DFT results

| crystal | symmetry | functional | result |
|---|---|---|---|
| Y$_{3}$SbO$_{3}$ | C2/m | DFT-r2SCAN | ratio of bulk to shear moduli (K/G) 2.19; compressional wave velocity 5.55 km s⁻¹; S-wave velocity V$_{S}$ 2.95 km s⁻¹; average speed of sound 3.30 km s⁻¹; θ$_{Debye}$ 371 K; minimum lattice thermal conductivity 0.91 W m-1 K-1 |
| Mn2(SO4)3 | C2/c | r²SCAN+U | saturation magnetization 0.44 T |
| Ni$_{3}$Cu$_{2}$Zn$_{2}$ | C2/m | DFT-r2SCAN | minimum Ni–Zn interatomic distance 2.46 Å; NN Ni–Ni separation 2.48 Å; minimum Cu–Zn interatomic distance 2.52 Å |
| C$_{16}$H$_{24}$B$_{2}$P$_{2}$ | P$\bar{1}$ | r²SCAN+rVV10 | m$_{h}$* (14° from b) 1.5 m_0; hole effective mass at 15° from [111] 2.5 m_0; hole effective mass at 17° from [10$\bar{1}$] 27 m_0 |
| C$_{8}$H$_{6}$Br$_{2}$CuN$_{2}$ | C2/m | r²SCAN+rVV10 | C46 3.8 GPa |
| Lu$_{2}$O$_{2}$Se | P6$_{3}$/mmc | DFT-r2SCAN | m*$_{DOS}$ (electrons) 0.47 m_0; effective conduction band density of states (300 K) 8e+18 per cm³; energy of the next conduction band above the lowest one 0.68 eV; hole effective mass m$_{h}$* 0.90 m_0; density of states effective mass of holes 1.9 m_0; valence-band effective DOS at 300 K 6.7e+19 per cm³ |
| PbMn(SO$_{4}$)$_{2}$ | P4$_{3}$2$_{1}$2 | r²SCAN+U shifted to the HSE06 gap | n(0) 1.76; high-frequency dielectric constant ε$_{∞}$ 3.09; 589 nm refractive index 1.78; double refraction at long wavelengths 0.004; birefringence Δn at 589 nm 0.004; Abbe number 50 |
| In5Ge | Cmmm | DFT-r2SCAN | width of the hyperbolic frequency range 0.00 eV; absorptive part ε$_{2}$ of the interband dielectric function averaged from 800 to 2500 nm 79 |